Computed values

According to ωB97X-D3(BJ), gaseous As(NEt2)2(OH) (name: bis(diethylamino)(hydroxy)arsine) has a Hirshfeld charge on the As atom of 0.35 e, a least positive Hirshfeld charge on one diethylamido ligand of -0.10 e, a most positive Hirshfeld charge on one diethylamido ligand of -0.08 e and a Hirshfeld charge on the hydroxo ligand of -0.17 e.